PBEsol + Boltzmann transport with a constant mean free path run on D022 niobium trialuminide, r2SCAN structure (remark: the same calculation in r2SCAN missed its lab check; the mean Hall coefficient's sign depends on the scattering that is assumed) finished: ordinary Hall coefficient for B ∥ a and ωcτ ≪ 1 at 295 K (RH < 0 for electrons) = -7.06 ×10⁻¹⁰ m³/C, RH (ordinary, B → 0, B ∥ c, T = 295 K, negative if electron-like) = 70.2 ×10⁻¹⁰ m³/C, 295 K ordinary Hall coeff. (low field, avg. over directions, − for electrons, + for holes) = 18.7 ×10⁻¹⁰ m³/C
DFT-HSE06 run on H interstitial in amorphous InGaZnO₄ (cooling rate 270 K/ps), mean over 4 sites with 1 In + 1 Ga around the hydroxyl's O (remark: a learned potential made the glass; not checked against measurements) finished: Ea,min (single proton hop to another O, q = +1) = 0.82 eV
DD-PBE0 on HSE06 geometries run on quartz (silica) in P3₂21, Tc_Si, charge +2, spin 1/2, about C2 symmetry, nucleus: Tc with 4 O at 1.74 to 1.75 Å, part of the defect and with the most spin (remark: not checked against measurements; the sign means little, as η is near 1) finished: quadrupole coupling eQVzz/h of ⁹⁹Tc = 15.3 MHz
RPBE//rev-vdW-DF2 run on loss of one H atom from adsorbed CHNH₂ to the Rh(111) surface, leaving CHNH* and H* finished: Ea from the adsorbed reactant = 1.07 eV
DFT-PBEsol run on monoclinic hafnium oxide, Beᵢ diffusion, path: the lowest for long-range travel along one line, charge +2 (remark: a rival form or path lies close; not checked against measurements) finished: migration volume (positive if pressure raises the barrier) = 2.8 Å3, strain derivative of the migration barrier for biaxial strain in the (001) plane (tensile positive) = 6 meV/%, strain derivative of the migration barrier for uniaxial stress along [100] (tensile strain positive) = -22 meV/%
optB88-vdW//rev-vdW-DF2 run on *CH₃CN + *O → *CH₂CN + *OH on Mo(110) (remark: the same calculation in rev-vdW-DF2 missed its lab check) finished: barrier height from the separately adsorbed reactants = 1.96 eV
PBEsol on r²SCAN geometries run on nickel monoaluminide in Pm3̄m, vacancy-mediated migration of manganese, on Al's site, paired with a vacancy of Al, rich limits set by the pure elements or spontaneous vacancies, ignoring other compounds (remark: the same calculation in r2SCAN missed its lab check; diffusion in real samples may be far faster) finished: activation energy of diffusion with equilibrium vacancies, Ni-rich = 3.18 eV, activation energy of diffusion with equilibrium vacancies, Al-rich = 4.30 eV
DFT-HSE06 run on an O vacancy in amorphous In-Ga-Zn oxide (In:Ga:Zn = 2:3:1), mean over 4 sites with 2 In + 1 Ga + 1 Zn around the O site (remark: a learned potential made the glass; not checked against measurements; the RPA puts such levels lower in energy; some of its traps are shallow in r2SCAN, and may ionise in a larger cell) finished: (0/2+) CTL below the CBM = -0.19 eV, CTL (+2/0) depth from the CBM, including any downhill hop at each charge = -0.30 eV, EC − ε(+2/0), both charge states at one site = -0.19 eV
ωB97M-V/SMD//B3LYP-D4 run on aqueous Si–Si bond cleavage in Si(SiH₃)F₂-SiH₃ (a cluster model of silicon) by H2O with the assistance of H₃PO₄, 3 further explicit waters, etchant at 1 mol/L, associative path (remark: this method missed its lab check) finished: G_rel of the reactant complex (RC) at 25 °C, with the infinitely separated reactants set to zero = 16.3 kJ/mol, ΔG_TS1 referenced to the separate reactants (Si–O bond making and H transfer, T = 25 °C) = 58.3 kJ/mol, ΔG(separated reactants → intermediate adduct) at 25 °C = 38.4 kJ/mol, G(TS2) − G(separated reactants) for Si–Si breaking with 2 H transfers at 25 °C = 85.2 kJ/mol, Gibbs free energy of the product complex relative to the separated reactants at 25 °C = -99.9 kJ/mol
r²SCAN+rVV10 run on isolated Ru adatom on Cu(100) with 25% Pt in the top layer (remark: not checked against measurements; the adatom is metastable, as it's lower once it enters or rearranges the surface; a lower route may have been missed; the added element's arrangement is assumed) finished: Ea (exchange mechanism, adatom with surface atom) = 0.897 eV
transition-state theory with Eckart tunneling on ωB97M-V//ωB97X-D3(BJ) (ωB97X-V for some structures) run on gas-phase reaction MoOF4 + Si(OH)(CH3)(OSiH3)2 → MoO(OSi(CH3)(OSiH3)2)F3 + HF, second reactant: a molecular model of a silanol beside a methyl; surface modeled: a low-k organosilicate (remark: not checked against measurements) finished: common logarithm of the high-pressure limiting rate coefficient in cm³ molecule⁻¹ s⁻¹ at 100 °C = -16.5, common logarithm of the high-pressure limiting rate coefficient in cm³ molecule⁻¹ s⁻¹ at 200 °C = -16.4, common logarithm of the high-pressure limiting rate coefficient in cm³ molecule⁻¹ s⁻¹ at 300 °C = -16.3, common logarithm of the high-pressure limiting rate coefficient in cm³ molecule⁻¹ s⁻¹ at 400 °C = -16.2
DFT-r2SCAN run on β-silicon nitride, (B_Si–V_N) defect complex, charge 0, on the N site with 3 Si at 1.73 Å, atom: B with 3 N at 1.47 to 1.50 Å, part of the defect (remark: the vacancy's electrons may be shared out unevenly) finished: net Bader charge on B in the ground state = 2.22 e